Within PBEsol, MoSn2 in I4/mmm is found to have a density of states at the Fermi level of 0.168 states/eV per atom, a mean Fermi velocity of 3.186 10⁵ m/s, a shear modulus (Hill average) of 96.95 GPa, a Young's modulus (Hill average) of 235.6 GPa, an elastic constant C11 of 233.6 GPa and an elastic constant C12 of 98.00 GPa.
Within LAK, Hf3NbFe8 in P3m1 (+1.6% uniaxial deformation along [0001], cell otherwise fixed) is found to have a density of states within about 0.4 eV of the Fermi level of 0.513 states/eV per atom, a spin polarisation near the Fermi level of 18.53 % and a largest spin moment on one atom of 2.683 μB.
Within GLLB-SC, ordered Hf0.5Zr0.5Se2 in P21/m (uniaxial strain ∥ [100]: -2%) (remark: doubtful) is found to have a hole mass (harmonic mean over directions) of 0.542 m_e.
Within rVV10, WSTe in P3m1 (keeping the HfSTe lattice) is found to have a mean Fermi velocity of 1.544 10⁵ m/s.